Computed values

splitting of surface-bound C6H6 into surface-bound cyclo[CCHCHCHCHCH] and one H adatom on the (10-15) face of ruthenium by harmonic transition-state theory on r2SCAN+rVV10//rev-vdW-DF2 (remark: the same calculation in rev-vdW-DF2 missed its lab check on barriers) -> log10 kf(200 °C) in s⁻¹ 10.5, log10 kf(300 °C) in s⁻¹ 10.9, log10 kf(400 °C) in s⁻¹ 11.1, 300 °C reverse rate constant per site at unit coverages, log10(k/s⁻¹) 6.5, log10 of the reactive sticking probability at 300 °C 0.0
CH3NH2(ads) → CH2NH2(ads) + H(ads) on the Cu(111) surface by harmonic transition-state theory on optB88-vdW//rev-vdW-DF2 (remark: the same calculation in rev-vdW-DF2 missed its lab check on barriers) -> log10 kf(200 °C) in s⁻¹ -1.4, log10 kf(300 °C) in s⁻¹ 1.1, log10 kf(400 °C) in s⁻¹ 2.9, 300 °C reverse rate constant per site at unit coverages, log10(k/s⁻¹) 9.0, log10 of the reactive sticking probability at 300 °C -8.2
reaction Ni(iPr-amd)2* + H* → Ni(iPr-amd)* + HiPr-amd* on Ni-terminated δ-Ni2Si(100) (axes b < a < c), HiPr-amd: N,N'-diisopropylacetamidine, iPr-amd: N,N'-diisopropylacetamidinate by harmonic transition-state theory on optB88-vdW//rev-vdW-DF2 (remark: the same calculation in rev-vdW-DF2 missed its lab check on barriers; only an estimate, as no saddle converged) -> log10 of the forward reaction rate per site in s⁻¹ at unit coverages and 200 °C -0.6, log10 of the forward reaction rate per site in s⁻¹ at unit coverages and 300 °C 1.9, log10 of the forward reaction rate per site in s⁻¹ at unit coverages and 400 °C 3.7, 300 °C reverse rate constant per site at unit coverages, log10(k/s⁻¹) -11.8
AlF3(ads) → AlF2(ads) + F(ads) on the Rh(111) surface by harmonic transition-state theory on r2SCAN+rVV10//rev-vdW-DF2 (remark: the same calculation in rev-vdW-DF2 missed its lab check on barriers; the slab's lower magnetic state isn't used) -> log10 kf(200 °C) in s⁻¹ 0.6, log10 kf(300 °C) in s⁻¹ 2.8, log10 kf(400 °C) in s⁻¹ 4.4, 300 °C reverse rate constant per site at unit coverages, log10(k/s⁻¹) 11.5, log10 of the reactive sticking probability at 300 °C 0.0
HCO(ads) → CH(ads) + O(ads) on the Mo(321) surface by harmonic transition-state theory on r2SCAN+rVV10//rev-vdW-DF2 (remark: the same calculation in rev-vdW-DF2 missed its lab check on barriers) -> log10 kf(200 °C) in s⁻¹ 10.6, log10 kf(300 °C) in s⁻¹ 11.0, log10 kf(400 °C) in s⁻¹ 11.3, 300 °C reverse rate constant per site at unit coverages, log10(k/s⁻¹) -4.5
step in which adsorbed CH2CHCH2 and adsorbed O react to give adsorbed CH2CHCH and adsorbed OH on Co(0001) by harmonic transition-state theory on RPBE//rev-vdW-DF2 -> log10 of the forward reaction rate per site in s⁻¹ at unit coverages and 200 °C 1.9, log10 of the forward reaction rate per site in s⁻¹ at unit coverages and 300 °C 3.9, log10 of the forward reaction rate per site in s⁻¹ at unit coverages and 400 °C 5.2, 300 °C reverse rate constant per site at unit coverages, log10(k/s⁻¹) 6.4
fragmentation of a C6 chain adsorbed on Al/Rh-terminated RhAl(110) into surface-bound CCCC and C2, chain-C6: a chain of bare carbon atoms by harmonic transition-state theory on RPBE//rev-vdW-DF2 -> log10 kf(200 °C) in s⁻¹ -7.2, log10 kf(300 °C) in s⁻¹ -3.8, log10 kf(400 °C) in s⁻¹ -1.4, 300 °C reverse rate constant per site at unit coverages, log10(k/s⁻¹) 0.6
the reaction Al(CH3)2Cl* + TaI5* → Al(CH3)2ClI* + TaI4* on Al-terminated Al3Ta(110) by harmonic transition-state theory on rev-vdW-DF2 (remark: this method missed its lab check on barriers; close to its periodic image, so may depend on the cell's size; further bonds break past the saddle) -> log10 of the forward reaction rate per site in s⁻¹ at unit coverages and 200 °C 3.6, log10 of the forward reaction rate per site in s⁻¹ at unit coverages and 300 °C 5.0, log10 of the forward reaction rate per site in s⁻¹ at unit coverages and 400 °C 6.0, 300 °C reverse rate constant per site at unit coverages, log10(k/s⁻¹) -4.7